| formula | symmetry | case | theory | remark | result | observed |
|---|---|---|---|---|---|---|
| LiBF4 | I41/amd | - | PBEsol, of the electrons alone | - | refractive index 1.389; birefringence 0.012 | - |
| orthorhombic InOHF<sub>2</sub> | #62 | - | r²SCAN+rVV10 | - | change of the mean refractive index with pressure 4.96 10⁻³ per GPa; largest stress-optic coefficient 8.52 per TPa; largest acousto-optic figure of merit for longitudinal sound 3.10 10⁻¹⁵ s³/kg; largest Brillouin figure n⁷p²/ρv 76.4 10⁻⁹ m² s/kg | - |
| trigonal dithallium sulfide | #157 | - | r²SCAN+rVV10 | - | density 8.43 g/cm³; energy above competing phases -84 meV/atom; cohesive energy 3.01 eV/atom | Tl2S (R-3): cohesive energy 2.52 eV per atom (heats of formation); Tl2S (carlinite, R-3): density 8.39 g/cm³ (single crystal) |
| orthorhombic MgTiO<sub>5</sub>PF | #19 | - | DFT-PBEsol | without LO-TO splitting | top optical phonon 1074 cm-1 | - |
| orthorhombic RhV<sub>3</sub>H | #40 | - | r²SCAN+rVV10 | the magnetic order is undecided | net moment 0.00 μB/atom | - |
| Zr2Rh | I4/mcm | - | phonons alone in PBEsol, at 300 K | - | mean free path of electrons at 300 K 1.1 nm | - |
| orthorhombic bismuth thiochloride | #62 | - | r²SCAN+rVV10 | - | calculated Kane energy of the transition across the least direct gap 0.00 eV; calculated height of the onset of absorption above the band gap 0.25 eV | - |
| cubic HgNa | #227 | - | DFT-PBE | - | density 7.27 g/cm³; energy above competing phases 26 meV/atom; cohesive energy 0.86 eV/atom; states at Fermi level 0.41 per eV per atom | - |
| RbGa3Ge3Te2 | Amm2 | - | DFT (r2SCAN) | - | root-mean-square Fermi velocity 5.48 10⁵ m/s; ratio of the middle to the lowest plasma frequency 3.2 | - |
| hexagonal ZnMg<sub>2</sub>Y<sub>2</sub>N<sub>4</sub> | #194 | temperature: 300 | Boltzmann equation in PET-MAD, on a structure that the potential relaxed and DFT didn't | - | share of the lattice thermal conductivity that is tunnelling between modes at 300 K by the Boltzmann equation in a learned potential 3 %; share of the heat-carrying phonons' scattering that is by four-phonon collisions at 300 K by the Boltzmann equation in a learned potential 4 %; free path beyond which half of the heat is carried at 300 K by the Boltzmann equation in a learned potential 35.7 nm | - |
| rock salt yttrium(III) nitride | - | carriers: holes, per-atom: 0.1 | DFT (r2SCAN) | - | superconducting temperature with 0.1 holes per atom in r2SCAN 0.0 K; superconducting temperature by anisotropic theory with 0.1 holes per atom in r2SCAN 0.0 K; electron-phonon coupling λ with 0.1 holes per atom in r2SCAN 0.26; logarithmic mean energy of the phonons that couple with 0.1 holes per atom in r2SCAN 35.0 meV | - |
| orthorhombic CdBaTe<sub>2</sub> | #62 | - | DFT (r2SCAN) | - | electron mass in the lightest direction 0.24 mₑ; electron mass in the heaviest direction 0.40 mₑ; density-of-states mass of the electrons 0.27 mₑ; electrons' distance to the next band at their edge 0.19 eV; electrons' least distance to the next band, among the states near their edge 0.11 eV; distance from the electrons' edge to the other spin's 0.00 eV | - |
| YRhGe2 | Immm | - | DFT (r2SCAN) | - | net moment 0.00 μB/atom | - |
| trigonal lanthanum oxycyanamide | #164 | - | DFT (r2SCAN) | - | net moment 0.00 μB/atom | - |
| wurtzite-derived MoZn<sub>3</sub>N<sub>4</sub> | - | - | DFT (r2SCAN) | - | density-of-states mass of the electrons 4.02 mₑ; electron mass in the lightest direction 1.37 mₑ; electron mass in the heaviest direction 2.67 mₑ; electrons' distance to the next band at their edge 0.00 eV; density-of-states mass of the holes 1.59 mₑ; hole mass in the lightest direction 1.44 mₑ | - |
| trigonal Nb<sub>3</sub>TlNa<sub>2</sub>O<sub>9</sub> | #158 | - | r²SCAN+rVV10 | - | net moment 0.00 μB/atom | - |